Computed values

We ran PBEsol on HSE06 geometries on an As dangling bond (backed by three Ga) (charge 0; spin moment 1 μB; 1.1 Å into the GaAs from the interface; nearest its centre are As at 0.0 Å, Ga at 2.4 Å and Ga at 2.5 Å) in a stack of HfO2 on (110)-oriented GaAs (remark: atoms' shifts narrowly missed their lab check; one small model of the interface) and found that its initial-state shift in the 3d binding energy of one arsenic atom caused by the defect centered 0.0 Å away is -0.06 eV, its initial-state shift in the 2p binding energy of one gallium atom caused by the defect centered 2.4 Å away is -0.09 eV, its defect-induced ΔE_B(Ga 2p) (initial state, averaged over 2 atoms 2.5 Å from the defect center) is -0.04 eV, its initial-state shift in the 1s binding energy of one oxygen atom caused by the defect centered 3.1 Å away is -0.08 eV, its initial-state shift in the 1s binding energy of one oxygen atom caused by the defect centered 3.5 Å away is -0.03 eV and its initial-state shift in the 1s binding energy of one oxygen atom caused by the defect centered 3.6 Å away is -0.05 eV.
We ran PBEsol on HSE06 geometries on an As dangling bond (backed by two Ga) (charge -1; 0.5 Å into the GaAs from the interface; nearest its centre are As at 0.0 Å, Ga at 2.4 Å and Ga at 2.5 Å) in a stack of Al2O3 film on the As-terminated GaAs(001) substrate (remark: atoms' shifts narrowly missed their lab check; one small model of the interface) and found that its initial-state shift in the 3d binding energy of one arsenic atom caused by the defect centered 3.9 Å away is -0.23 eV, its initial-state shift in the 3d binding energy of one arsenic atom caused by the defect centered 4.0 Å away is -0.23 eV, its defect-induced ΔE_B(As 3d) (initial state, averaged over 2 atoms 4.1 Å from the defect center) is -0.21 eV and its initial-state shift in the 1s binding energy of one oxygen atom caused by the defect centered 4.1 Å away is -0.25 eV.
When an O vacancy (charge 0; 1.0 Å into the amorphous Al2O3 from the interface; nearest its centre are As at 1.1 Å, Al at 1.8 Å and Al at 2.1 Å) in a stack of Al2O3 film on the As-terminated In0.5Ga0.5As(001) substrate is calculated with PBEsol on HSE06 geometries (remark: atoms' shifts narrowly missed their lab check; one small model of the interface; the alloy is an ordered stand-in; includes a wider rearrangement of the stack), the initial-state shift in the 3d binding energy of one arsenic atom caused by the defect centered 1.1 Å away is -0.41 eV, the initial-state shift in the 2p binding energy of one aluminum atom caused by the defect centered 1.8 Å away is -0.14 eV, the initial-state shift in the 2p binding energy of one aluminum atom caused by the defect centered 2.1 Å away is -0.66 eV, the initial-state shift in the 1s binding energy of one oxygen atom caused by the defect centered 2.5 Å away is -0.01 eV, the initial-state shift in the 1s binding energy of one oxygen atom caused by the defect centered 2.6 Å away is -0.18 eV and the initial-state shift in the 2p binding energy of one aluminum atom caused by the defect centered 2.7 Å away is -0.52 eV.